Formula, System, Theory, CBM depth below vacuum [eV]
low-temperature Ag7PS6 argyrodite(111), "outermost layer 3 S, subsurface 6 Ag, 3 Ag, 3 Ag (out of Ag3S) and 4 S, from the bulk band edges", DFT-HSE06, 4.0